Computed values

CO2 (space group Pbcn); DFT-LDA (remark: doubtful: it includes the strain energy of another functional's geometry); formation enthalpy: -1.40 eV atom⁻¹
NiAs-type magnesium sulfide (space group P6₃/mmc); DFT (r2SCAN); formation enthalpy: -1.66 eV atom⁻¹; vs experiment: MgS (Fm-3m): formation enthalpy -346 kJ/mol (298.15 K)
AuGaS₂ (space group P4₂/m); PET-OMat-S (machine-learned potential); formation enthalpy: -0.47 eV atom⁻¹
TiCo₃ (space group Fm3̄m); DFT (PBEsol); formation enthalpy: -0.13 eV atom⁻¹